Computed values

Q: What does DFT (r2SCAN) give for CsGeF5 (Imma, orthorhombic)?
A: The E_f is -2.86 eV atom⁻¹.

Q: What does hybrid DFT (HSE06) give for GeBrCl (P-1, triclinic)?
A: The calculated band-gap energy is 3.34 eV.